| crystal | case | functional | remark | core-level Rh 3d5/2 binding energy (from the Fermi level, calibrated to one measured line) [eV] | core-level Rh 3d5/2 binding-energy shift (relative to the substrate's own line) [eV] | initial-state part of the Rh 3d5/2 shift (relative to the substrate's own line) [eV] | final-state (screening) part of the Rh 3d5/2 shift (relative to the substrate's own line) [eV] |
|---|---|---|---|---|---|---|---|
| clean Rh(111) | surface Rh atom (bonded to H and 9 Rh, and to C of the adsorbate; 0.1 Å above the adsorbate-free surface's top heavy atom; one of 2 alike) beside intact adsorbed Ru(EtCp)2, θ = 1.01 nm⁻² | r²SCAN ΔSCF on r²SCAN+rVV10 geometries | its lab check passed, but had no case like this; partly dissociated, with a bond stretched by over 18% | 306.93 | -0.29 | -0.40 | 0.11 |